First-principles data

We ran r²SCAN on the 193Ir Mössbauer effect in Y11Ir4Zn9 [Cmmm, No. 65] and found that its quadrupole splitting (Ir) is 3.16 mm/s, its field gradient Vzz (Ir) is 19.3 ×10²¹ V/m² and its field gradient's asymmetry (Ir) is 0.62.

We ran HSE on chlorine replacing nitrogen (Cl_N) in a-Si0.3636N0.1818O0.4545 (remark: this method failed its lab check in oxides; a learned potential made the glass; HSE06 spreads holes too much in silica; the carrier often lies away from the defect) and found that its standard deviation over sites of the transition level above valence band (+2/+1) is 0.68 eV, its standard deviation over sites of the transition level above valence band (+1/0) is 0.64 eV and its standard deviation over sites of the transition level above valence band (+2/0) is 0.57 eV.

We ran r²SCAN on Ti2Co3Ga2 [R-3m, No. 166] and found that its mean field temperature is 151 K, its Curie Weiss temperature is -18 K, its magnon bandwidth is 287 meV, its fastest magnon speed is 66 km/s and its slowest magnon speed is 53 km/s.

When Pd6PtZn2 [P42/mnm] is calculated with r²SCAN, the field gradient Vzz (Pt) is -4.95 ×10²¹ V/m² and the field gradient's asymmetry (Pt) is 0.76.